MnCuTe2 [P-4m2, no. 115] was studied in MACE-MPA-0 (machine-learned potential), where its C44 equals 17.29 GPa and its Voigt-Reuss-Hill Poisson ratio ν_VRH equals 0.369.
Within r2SCAN, In9AgNi5 [P31m, no. 157] is found to have a density of electronic states g(E) within roughly 0.4 eV on either side of the Fermi level of 0.299 states/eV per atom.
Within HSE06, ZnCuLaMg (110) [F-43m, no. 216] (12.2 Å film) is found to have a density of electronic states g(E) within roughly 0.2 eV on either side of the Fermi level of 0.462 states/eV per atom.
Within r2SCAN, a neutral N interstitial defect (N(i)) in ordered Zr0.8Ti0.2C [R-3m, no. 166] (30-atom cell) is found to have a largest displacement magnitude among host-lattice atoms of 0.292 Å.
Within r2SCAN, Cu2SiSeTe2 [Cmc2_1, no. 36] is found to have a lattice parameter a of 12.33 Å, a b-axis lattice constant of 7.022 Å, a unit-cell parameter c of 6.695 Å, a density of 5.608 g/cc, a mean nearest-neighbour (NN) spacing of 2.431 Å and an average bond length from Si to its 4 closest atoms of 2.458 Å.
SnGa3Pd (010) [P2_1/m, no. 11] (5.8 Å film) was studied in HSE06 (remark: doubtful: it includes the strain energy of another functional's geometry), where its surface energy per unit area equals 0.71 J m⁻².
Nb-site W (W(Nb)) (14-fold site) in MoNb5Ti2 [I4/mmm, no. 139] (1 in 20) was studied in HSE06, where its density of electronic states g(E) within roughly 0.4 eV on either side of the Fermi level equals 1.091 states/eV per atom.
Within BLYP, NiAg2Cu3Ir [Cm] (remark: doubtful: it includes the strain energy of another functional's geometry) is found to have an E_mix (ref. NiAg2Cu4 and NiAg2Ir4, both Cm) of 41.10 meV/atom.
Within PBEsol, PdBaGe (110) [P2_13, no. 198] (14.3 Å film) is found to have a surface energy per unit area of 0.87 J m⁻².
Within HSE06, AuBa2N (11-20) [R-3m, no. 166] (18.0 Å film) is found to have a CBM depth below vacuum of 1.84 eV.
The neutral Zn vacancy (V(Zn)) (site 4 of 5) in Zn7AuY2 [P-4m2, no. 115] (30-atom cell, from the pure elements) was studied in PBEsol, where its ΔEf equals 1.15 eV.
Within PET-OMat-S (machine-learned potential), Sn3Ba4TeS12 [Pm, no. 6] is found to have a formation energy per atom of -1.01 eV/atom.
Within PBEsol, a film with its surfaces parallel to the (311) planes of Al2Au (about 13 Å thick, with In for the outermost Al) is found to have a density of electronic states g(E) within roughly 0.2 eV on either side of the Fermi level of 0.458 states/eV per atom.
Si-site Bi (Bi(Si)) in wurtz-stannite Cu2MgSiSe4 (1 in 4) was studied in HSE06, where its substitutional energy equals 1.91 eV.
Within PBEsol, NbTa2ZrN4 (11-20) [P-6m2, no. 187] (6.0 Å film) is found to have a work function of 3.94 eV.
Within PET-OMat-S (machine-learned potential), In5TiSc4 (101) [P4/mmm, no. 123] (9.3 Å film) is found to have a surface energy per unit area of 1.14 J m⁻².